Within PBEsol+D3(BJ), Li₃AgI₄ [Pc] (remark: doubtful: it includes the strain energy of another functional's geometry) is found to have an energy relative to the I4̄2m ordering of -0.043 meV per atom.
Cd₂SnGeAs₄ [Ama2] was studied in vdW-DF-cx (remark: doubtful: it includes the strain energy of another functional's geometry), where its energy relative to the I4̄2m ordering equals 24.35 meV per atom.
Within PBEsol, MgHgZn₂Te₄ [Ama2] is found to have an energy relative to the I4̄2m ordering of 1.898 meV per atom and a hole effective mass m_h* harmonically averaged over directions of 0.168 m_0.
LiHg2TlTe4 [C2] was studied in r2SCAN (remark: doubtful: it includes the strain energy of another functional's geometry), where its energy relative to the I4̄2m ordering equals 0.927 meV per atom.
Within PBE0, MgBeZn₂Se₄ [Ama2] (remark: doubtful: it includes the strain energy of another functional's geometry) is found to have an energy relative to the I4̄2m ordering of 11.49 meV per atom.
Sn4SbAs2 [P1] was studied in BEEF-vdW (remark: doubtful: it includes the strain energy of another functional's geometry), where its energy relative to the I4̄2m ordering equals 12.20 meV per atom.
CuZn₂AlTe₄ [C2] was studied in HSE06, where its energy relative to the I4̄2m ordering equals 2.028 meV per atom.
Within HSE06, In₄SnSb₂Se [Aem2] (remark: doubtful: it includes the strain energy of another functional's geometry) is found to have an energy relative to the I4̄2m ordering of 14.64 meV per atom.
Within BEEF-vdW, Cu2MgCl4 [Ama2] (remark: doubtful: this method may have relaxed the cell to another structure than the given one) is found to have an energy relative to the I4̄2m ordering of 11.26 meV per atom.
Mg₂SnSiN₄ [Ama2] was studied in HSE06, where its energy relative to the I4̄2m ordering equals 40.97 meV per atom.
LiZn₂ScO₄ [I4̄] was studied in MACE-MPA-0 (machine-learned potential), where its energy relative to the I4̄2m ordering equals -9.698 meV per atom.
Ag₂CdSnSe₄ [Ama2] was studied in SCAN+rVV10 (remark: doubtful: it includes the strain energy of another functional's geometry), where its energy relative to the I4̄2m ordering equals 82.32 meV per atom.